Calculations on Sr4SeSBr4 in C2/m with optB88-vdW yield a B<sub>0</sub> of 24 GPa.
With vdW-DF2, we obtain for CSe in Pnma (at 1 GPa) (remark: without LO-TO splitting) a highest phonon wavenumber at q = 0 (without LO–TO splitting) of 985 cm⁻¹.